formula  space group  theory  result
LTO Nd2NiO4  -  HSE06  electronic permittivity 4.55; refractive index 2.13; birefringence 0.101; reflectance below the gap 0.131; electronic polarisability 11.9 Å³ per formula unit
Pb2(C2O4)Cl2  C2/m  r2SCAN  electronic permittivity 4.23; ionic permittivity 27.3; refractive index 2.06; birefringence 0.159; reflectance below the gap 0.119; electronic polarisability 20.4 Å³ per formula unit
spinel Lu2MgSe4  -  r²SCAN and r²SCAN+rVV10  electronic permittivity 5.70; ionic permittivity 6.23; refractive index 2.39; birefringence 0.000; reflectance below the gap 0.168; electronic polarisability 27.0 Å³ per formula unit
HgCdS2  P-4m2, no. 115  HSE06  electronic permittivity 6.36; refractive index 2.52; birefringence 0.025; reflectance below the gap 0.187; electronic polarisability 15.5 Å³ per formula unit